Crystal & Symmetry & Method & Calculated bandgap [eV] \\
\hline
C7H14O6P2 & C2/c, #15 & HSE06 hybrid DFT & 7.49 \\